We ran DFT-PBEsol on the rearranged defect that replaces one Au with C in AuAl (P2_1/m) (cell with β = 92°) (remark: not checked against measurements; a lower pair with a displaced host atom isn't counted) and found that its ΔE_f relative to the most stable C site (Au-rich limit set by E_f = 0 for a native defect) is 0.30 eV, its ΔE_f relative to the most stable C site (Al-rich limit set by E_f = 0 for a native defect) is 0.20 eV and its ΔE_f relative to the most stable C site (midpoint chemical potentials) is 0.20 eV.
When a Zn atom (bonded to 4 O; 2.55 Å from the defect) at interstitial H (charge +1; as a hydroxyl; nearest metals Zn at 2.5 Å, Ga at 2.5 Å, Zn at 2.5 Å, In at 2.7 Å and In at 2.7 Å) in amorphous oxide with a metal composition of In:Ga:Zn = 2:1:2 is calculated with DFT-r2SCAN (remark: such values missed their lab check; a learned potential made the glass; includes a lasting rearrangement of the glass), the nuclear quadrupole coupling constant C_Q of ⁶⁷Zn is -23.9 MHz and the η_Q is 0.86.
When gaseous FeCl2(CO) (name: carbonyldichloroiron) is calculated with binary-encounter-Bethe (BEB) theory on Hartree-Fock orbitals with an ωB97M-V threshold (remark: not checked against measurements), the electron collisional ionisation rate coefficient in a Maxwellian plasma with kT_e = 2 eV is 1.8e-16 m³/s, the electron collisional ionisation rate coefficient in a Maxwellian plasma with kT_e = 3 eV is 1.8e-15 m³/s and the electron collisional ionisation rate coefficient in a Maxwellian plasma with kT_e = 5 eV is 1.3e-14 m³/s.
When an In atom (bonded to 6 O; to 5 O without the defect; 3.59 Å from the defect) at an O vacancy holding one H (charge -1; as H on metal; the missing O was bonded to 3 In and 1 Zn; nearest metals In at 1.6 Å, In at 2.0 Å, Zn at 2.3 Å, In at 2.7 Å and In at 3.6 Å) in amorphous ternary oxide containing indium and zinc in a mole ratio of 1 to 3 is calculated with DFT-r2SCAN (remark: such values missed their lab check, which had only other elements; a learned potential made the glass; it may ionize in a larger cell; metals trap two of the electrons, and in HSE06 such forms are almost never as stable as charge +1; the sign means little, as η is near 1), the ¹¹⁵In quadrupole coupling C_Q (eQV_zz/h) is -221 MHz and the η_Q is 0.99.
When an In atom (bonded to 5 O; 3.85 Å from the defect) at an O vacancy with one H 3.3 Å away (charge -1; as H on metal; the missing O was bonded to 3 In and 1 Zn; the metals nearest to the vacant site are In at 1.8 Å, In at 1.9 Å, In at 2.0 Å, In at 3.4 Å and In at 3.5 Å) in amorphous In-Zn oxide (In:Zn = 2:1) is calculated with HSE06 on r2SCAN geometries (remark: such values missed their lab check, which had only other elements; a learned potential made the glass; metals trap two of the electrons, and in HSE06 such forms are almost never as stable as charge +1), the ¹¹⁵In quadrupole coupling C_Q (eQV_zz/h) is 190 MHz.
We ran r2SCAN+rVV10 on the reaction O-AlMe(OiPr)* + H2O2 → O-Al(OMe)(OiPr)* + H2O (oxidant's insertion; following O-H* + AlMe2(OiPr) → O-AlMe(OiPr)* + CH4; the grafted Al is bonded to one O and one OH of the surface) on hydroxylated α-Al2O3(0001), with 15.3 bridging OH per nm² (1.37 nm² cell) and found that its zero-point vibrational energy (ZPVE) correction to the barrier height, measured from the adsorbed state is -0.06 eV, its ZPE correction to the transition state energy, referenced to the separated reactants is 0.02 eV, its zero-point correction to E_ads before reaction is 0.08 eV and its zero-point energy correction to the reaction energy from the separated reactants to the separated products is 0.04 eV.
We ran RPBE//rev-vdW-DF2 on decomposition of adsorbed CHCHCH to adsorbed C2H2 and adsorbed CH on the Ir(100) surface and found that its activation energy (E_a) relative to the adsorbed reactant state is 0.99 eV.
We ran LC-ωPBE-D3(BJ)/SMD//B3LYP-D4 on the aqueous cleavage of the Ge-Ge bond of Ge(OGeH3)2(GeH3)-GeH3 (a cluster model of germanium under its native oxide) by F⁻ (3 further explicit waters, etchant at 1 mol/L, direct path with no adduct) (remark: this method missed its lab check; the change with temperature is unreliable; ωB97M-V's barriers for Ge and SiGe are far above those from measured etch rates) and found that its common logarithm of the transition-state theory (TST) rate per bond per second in 1 molar etchant at 80 °C is -9.1.
We ran DFT (LDA) on P21/c Hf0.5Zr0.5O2 with 6.25% of the cations replaced by Ba and 6.25% by W (stress-free, one quasi-random Hf14Zr14Ba2W2O64 cell) (remark: not checked against measurements) and found that its pseudocubic short-axis length is 5.120 Å, its intermediate axis length of the pseudocubic unit cell is 5.182 Å and its pseudocubic long-axis length is 5.294 Å.
When a single H trapped at an O vacancy in amorphous In–W–O with an In:W cation ratio of 5:1 (mean over sites) is calculated with DD-PBE0 (remark: a learned potential made the glass; not checked against measurements; leaves out levels buried in the valence band, so may be too shallow; some of its traps are shallow in r2SCAN, and may ionise in a larger cell), the position of the filled Kohn-Sham defect state relative to the CBM, q = -1 is -1.92 eV.
We ran DFT-PBEsol on the band of the antisymmetric Si-O stretch of O bonded to C and Si (mixed with the O-C stretch of CH3 bonded to O; one mode per cell) at the reacting site after the step Si-H* + SiPh(OMe)3 → Si-SiPh(OMe)2* + MeOH on dimerized Si(100) slab (2×1 reconstruction, one terminal H per dimer atom) (1.2 nm² cell) (remark: the product may have lower forms) and found that its bond length averaged over the stretching bonds is 1.654 Å.
We ran optB86b-vdW on r2SCAN geometries on Sn migration by the interstitial mechanism in TiTaN2 (I41/amd) (an ordered alloy) (remark: not checked against measurements) and found that its energy barrier for migration parallel to [100] is 1.61 eV, its 3D migration barrier is 1.77 eV, its transition-state solution energy of Sn, highest saddle, vs. elemental bulk Sn is 14.55 eV, its relative energy of the true interstitial configuration, referenced to the most stable configuration with the atom on a host site is 0.37 eV and its interstitial migration energy E_m along a path that never takes a substitutional site is 1.84 eV.
We ran RPBE//rev-vdW-DF2 on the reaction AlH(EtCp)* → Al(EtCp)* + H* on Al-terminated NiAl(100) (remark: an adsorbate's ring lies on the surface, and has nearly left its metal) and found that its activation energy (E_a) relative to the adsorbed reactant state is 0.62 eV.
When Ag diffusion along the coincidence interface of Cu(111) with Si-terminated 3C-SiC(111) (matched at 13:9 surface cells, rotated by 13.9°, SiC strained by -1.4% and -1.4%) is calculated with DFT-r2SCAN (remark: this method missed its lab check; an idealized interface), the energy change on segregation from the lowest-energy site in bulk Cu (negative if energetically favourable) is -0.08 eV.
When an O atom (bonded to 3 Ga; 3.47 Å from the defect) at an O vacancy (charge +2; the missing O was bonded to 3 Ga; nearest metals Ga at 1.9 Å, Ga at 1.9 Å, Ga at 2.0 Å, Ga at 3.5 Å and Ga at 3.6 Å) in amorphous ternary oxide containing indium and gallium in a mole ratio of 1 to 5 is calculated with HSE06 on r2SCAN geometries (remark: such values missed their lab check; a learned potential made the glass), the ¹⁷O QCC (C_Q) is 5.95 MHz.
When interstitial hydrogen close to the interface of o-Hf0.5Zr0.5O2(100) with amorphous SiO2 (1.8 Å into the amorphous SiO2 from interface 1, bonded to 1 O at charge +1, bonded to 1 Si at charge -1) is calculated with DFT-HSE06 (remark: one site in one model; its depth differs with its charge; this method missed its lab check), the ε(+1/-1) − E_VBM (orthorhombic Hf0.5Zr0.5O2) is 4.09 eV, the depth of the (+1/-1) trap level below the conduction band edge of orthorhombic Hf0.5Zr0.5O2 is 1.48 eV, the E_t − E_v (+1/-1), a-SiO2 is 4.61 eV and the separation between the amorphous SiO2 conduction-band edge and the +1/-1 trap level, E_C − E_t is 2.86 eV.
When the recoil ejection of O from the surface of initially bare Ru(10-10), then modified (added O: 2.2 per nm²) (kick along the outward normal to the O atom, which has 3 O-Ru bonds to the surface and is outermost, 0.92 nm² cell at 0 K) is calculated with DFT-r2SCAN, the mean d_O-Ru to the surface prior to the kick is 2.02 Å, the QTAIM charge of the kicked O atom prior to the kick is -0.83 e and the mean Bader charge on the bonded Ru neighbors before the kick is 0.23 e.
We ran r2SCAN+rVV10 on the band of the bend of OH bonded to Ga (the lower in wavenumber of 2 such; one mode per cell) at the reacting site before the step O-H* + TiCl4 → O-TiCl3* + HCl on a-InGaZnO4 surface at a coverage of 6.9 OH/nm² (1.2 nm² cell) (remark: such values missed their lab check in r2SCAN+rVV10; one small patch, and a learned potential made the glass) and found that its harm. freq. is 826 cm-1.
We ran PBEsol on rescaled r2SCAN geometries on an isolated 3.06 nm thick (100) slab of ruthenium monosilicide (RuSi) (Pm-3m) (21 atomic layers, both faces Si-terminated, 300 K, current along [010]) (remark: not checked against measurements) and found that its ballistic Landauer conductance per width is 19.3 G₀/nm, its specific ballistic conductance G_b/A is 0.488 ×10¹⁵ S/m², its ratio of ballistic conductance per cross-sectional area to that of the bulk is 1.07 and its bulk-normalized conductivity (CRTA, same τ as bulk) is 0.664.
When the O-transfer channel of the gas-phase Pt(CH2CHCH2)2 + N2O reaction leading to PtO(CH2CHCH2)2 + N2 is calculated with ωB97X-D3(BJ) (remark: a species has a lower, rearranged form), the change in entropy from reactants to products at 298 K and 1 bar is 20.9 J/(mol K) and the ΔZPE of reaction is -6.1 kJ mol⁻¹.
We ran optB88-vdW//rev-vdW-DF2 on the reaction CH3CH(CH3)OH* → CH3CH(CH2)OH* + H* on Rh(111) precovered with 3.0 CH2CHCH2 per nm² (1.01 nm² cell) (remark: the same calculation in rev-vdW-DF2 missed its lab check on clean surfaces' barriers; it binds differently on the clean surface) and found that its E_TS(covered) − E_TS(clean), both relative to the gas phase is 0.30 eV.
We ran HSE06 ΔSCF on r2SCAN+rVV10 geometries on a Si atom (bonded to 4 F, and to N of the surface) of intact adsorbed SiF4 on clean GaN(10-10) (coverage 1.01 per nm²) (remark: its lab check passed, but had no case like this; partly dissociated, with a bond stretched by over 18%) and found that its Si 2p3/2 core-level binding energy (CLBE, from the surface's pre-adsorption vacuum level, aligned to one measured peak) is 108.67 eV.
When Al on Y's site next to Si on Y's site in cubic Y2O3 (Ia-3) (charge 0, spin 1/2, on the Y site with 6 O at a mean 2.28 Å and the Y site with 6 O at a mean 2.28 Å, about C1 symmetry, nucleus: O with 4 Y at 2.22 to 2.37 Å, 2.37 Å from the atom with the most spin) is calculated with PBEsol on HSE06 geometries (remark: this charge is never the stable one), the isotropic part of the ¹⁷O hyperfine tensor is -15.2 MHz, the anisotropic ¹⁷O hyperfine coupling constant b (A∥ = a + 2b) is -2.38 MHz, the C_Q(¹⁷O) is -0.89 MHz and the local spin population from Voronoi analysis is 0.051 electrons.
When an ordered monolayer of the phosphonic acid C10H6F17O3P (R-PO(OH)2 → RPO3* + H2, R = 1H,1H,2H,2H-perfluorodecyl) on adsorbate-free Au(111) surface (2.75 molecules per nm², 1 per cell) is calculated with rev-vdW-DF2 (remark: without the herringbone reconstruction), the n(gauche) for the tail bonds is 0 per cell, the average number of bonds to the surface is 3 per molecule and the average distance from the adsorbate's O to the surface Au atoms it is bonded to is 2.15 Å.